First-principles data

[DFT (r2SCAN)] CoRhSnZn (space group F-43m), (110) slab, 6.4-Å-thick slab: average DOS within approximately ±0.2 eV of the Fermi level = 0.510 states/eV per atom, maximum site-projected spin moment = 1.675 μ_B
[DFT (PBEsol)] sodium nickelate (space group P2_1/c), (010) slab, 7.5-Å-thick slab: average DOS within approximately ±0.2 eV of the Fermi level = 0.395 states/eV per atom, spin polarisation near the Fermi level = 52.43 %, maximum site-projected spin moment = 1.185 μ_B
[DFT (PBEsol)] V2Pd3 (space group I4/mmm), (110) surface, 7.6 Å film: average DOS within approximately ±0.2 eV of the Fermi level = 1.124 states/eV per atom, spin polarisation near the Fermi level = 12.49 %, maximum site-projected spin moment = 1.338 μ_B
[HSE12s] Ag6Mg8Sn, thin film exposing the (10-11) face, film thickness ~13 Å, plane indexed on the ordered lattice: average DOS within approximately ±0.2 eV of the Fermi level = 0.363 states/eV per atom